Calculated properties

Ge₃Ir₃PdSi (Pm, #6) / PBEsol / theoretical density 12.69 g cm⁻³ / avg. NN distance rNN 2.444 Å / a 5.553 Å / cell parameter along the b axis 3.507 Å / c-axis lattice parameter 6.244 Å / angle between the a and c axes of the conventional cell 90.17 degrees
Mn2FeMoO6 (P1) / r2SCAN / net magnetization 0.40 Bohr magnetons per atom
SSeW, two-dimensional (2D) nanosheet, strained -1% along both in-plane axes / HSE06@PBE / theoretical band gap 2.26 eV
silver lithium copper telluride AgLiCu₂Te₂ (P3̄m1, #164) / PET-OMAD-S (machine-learned potential) / cell volume per atom 18.8 Å³/atom
Mn5Pt2Pd3 (P2/m) / r2SCAN / net magnetization 2.29 Bohr magnetons per atom
CNTaW (R3m, #160) / SevenNet-0 (machine-learned potential) (remark: without LO-TO splitting) / highest-frequency Γ mode without LO–TO splitting 584 1/cm
rock-salt BaO (Fm-3m) / r2SCAN / a 5.584 Å / theoretical density 5.850 g cm⁻³ / avg. NN distance rNN 2.792 Å; vs experiment: a = 5.534 Å (cubic), density = 5.992 g/cm³ (cubic, single crystal, 298 K)
NbMn₂Al intermetallic (Fm3̄m, #225) / AM05 / ΔHf -0.27 eV per atom